DFT results

| crystal | symmetry | case | lab value | theory | remark | static dielectric constant |
|---|---|---|---|---|---|---|
| KAlSbH | R3m | - | - | r2SCAN meta-GGA | - | 9.1 |
| Al4PAs2Sb | R3m | - | - | DFT (PBEsol) | doubtful | 11.9 |
| Rb3Sc3Te4Se2 | C2/m | - | - | r2SCAN meta-GGA | - | 14.2 |
| C | Fd-3m | ε_[111] = +2.4%, uniaxial | unstrained C (cubic, Fd-3m): static permittivity 5.7 | r2SCAN+D4 | - | 5.8 |
| ordered Ga0.5Al0.5N | Cm | ε_[100] = +0.75%, uniaxial | - | r2SCAN meta-GGA | - | 9.0 |
| Rb2CdGeSe4 | I-42m | - | - | DFT (PBEsol) | - | 9.0 |
| CsScS2 | P63/mmc | at p = 6 GPa | - | r2SCAN meta-GGA | - | 11.9 |
| SrCu2O2 | I41/amd | +1.6% uniaxial strain along [110], other dimensions held | - | r2SCAN+D4 | - | 13.8 |
| MgSeO4 | I-4 | +1.5% biaxial strain in the (001) plane | - | DFT (PBEsol) | - | 3.8 |
| Rb2NaLuF6 | I4/m | - | - | DFT (PBEsol) | - | 9.7 |
| CuAl2S3Br | Cm | - | - | r2SCAN meta-GGA | - | 6.8 |
| Zn4TaNbN6 | Cm | - | - | r2SCAN meta-GGA | - | 13.0 |
| Na2HgSnSeS3 | P1 | - | - | DFT (PBEsol) | - | 10.6 |
| CaCdOS | P63mc | lattice fixed to that of CaCdOSe | - | r2SCAN+D4 | - | 12.4 |
| K4SiCN4 | C2/m | - | - | DFT (PBEsol) | doubtful | 8.3 |
| Na2LaTlI6 | R3 | at p = 1 GPa | - | r2SCAN meta-GGA | - | 7.9 |
| YTl2BiSeS3 | Pm | - | - | r2SCAN meta-GGA | - | 53.0 |
| Sc2ZnGeN4 | I-4 | +1.6% biaxial strain in the (110) plane | - | r2SCAN meta-GGA | - | 12.0 |
| KHI2 | I4/mcm | - | - | r2SCAN+D3(BJ)-ATM | - | 9.2 |
| beta-Al2TiO5 | - | - | - | r2SCAN meta-GGA | - | 14.3 |
| CdIn2SiO6 | R3 | +0.75% (0001) biaxial strain | - | r2SCAN meta-GGA | - | 14.1 |
| Rb2NaInCl4 | P2/m | - | - | r2SCAN meta-GGA | - | 11.7 |
| MgCd2PClI2 | Pm | on the lattice of MgCd2AsClI2 | - | r2SCAN meta-GGA | - | 8.0 |
| Ba2MgMoO6 | Fm-3m | - | - | r2SCAN+D3(BJ) | - | 21.7 |
| CuGaCl4 | I-4 | +2% (001) biaxial strain | - | DFT (PBEsol) | - | 5.0 |
| SnGe2SiTe8 | P-4 | - | - | r2SCAN+D3(BJ)-ATM | doubtful | 12.9 |
| GaAsO3 | R3m | - | - | DFT (PBEsol) | - | 10.0 |
| KInO2 | R-3m | - | - | PBEsol+D4 | - | 10.3 |
| K2Na2ThS4 | C2/m | - | - | DFT (PBEsol) | - | 8.2 |
| Si2CN4 | Aea2 | strained +0.75% in shear between [001] and [100] | - | DFT (PBEsol) | - | 6.6 |
| ZnTe | P63mc | - | ZnTe (zincblende, F-43m): static permittivity 9.86 (low frequency) | DFT (PBEsol) | doubtful | 11.4 |
| BeMg3S2Se2 | R3m | - | - | DFT (PBEsol) | - | 7.6 |